Computed values

Q: What does r²SCAN give for Sr2Cu2Al (space group Immm)?
A: The heat of formation is -0.15 eV/atom.

Q: What does r²SCAN+SOC give for ZrSeTe (space group C2/m) (ε_[100] = -0.8%, uniaxial)?
A: The density of states within about 0.2 eV of the Fermi energy is 0.107 states/eV per atom.

Task: estimate the MS-B86bl result for InAl2NSb2 (space group Cm).
Answer: heat of formation -0.18 eV/atom

Task: estimate the GGA-PBEsol result for Al4NP2Bi (space group P-4m2).
Answer: B0 84 GPa

Q: What does HSEsol give for Fr2MnI2Cl4 (space group I4/mmm) (under biaxial strain of -0.5% in the (001) plane)?
A: The net magnetization is 0.33 Bohr magnetons per atom.

Task: estimate the LDA result for MnAl5 (space group P-62m) (+1.5% equibiaxial strain in (0001), other strain components zero).
Answer: energy relative to the unstrained structure 6.033 meV/atom and average in-plane stress (σxx + σyy)/2 (tensile > 0) 4.397 GPa

Task: estimate the LDA result for Nb3MoSi2Ge2 (space group Pmm2).
Answer: calculated VBM–CBM gap 0.00 eV

Task: estimate the MACE-MPA-0 (machine-learned potential) result for Sc3MnIn2 (space group P4/mmm).
Answer: G_Hill 36.16 GPa, polycrystalline Young's modulus (Hill) 87.91 GPa, single-crystal elastic constant C11 79.33 GPa, single-crystal elastic constant C12 25.86 GPa, single-crystal elastic constant C13 43.49 GPa and single-crystal elastic constant C33 84.70 GPa